{"compound": "TiTaNbRu3", "space_group": "P4mm, tetragonal", "system": "(110) surface, 6.5 Å thick layer", "method": "PET-MAD-S 1.6 (machine-learned potential)", "surface energy [J m⁻²]": 2.44}
{"compound": "ScNbRuRh", "space_group": "F-43m, cubic", "system": "(110) surface, 13.4 Å thick layer", "method": "HSE06 hybrid DFT", "remark": "doubtful: it includes the strain energy of another functional's geometry", "surface energy [J m⁻²]": 1.71}
{"compound": "TaV2W3", "space_group": "P4/mmm, tetragonal", "system": "(101) surface, 11.8 Å thick layer", "method": "DFT (PBEsol)", "surface energy [J m⁻²]": 3.39}
{"compound": "V2TaNbO8", "space_group": "Immm, orthorhombic", "system": "(001) surface, 10.0 Å thick layer", "method": "DFT (PBEsol)", "surface energy [J m⁻²]": 0.59}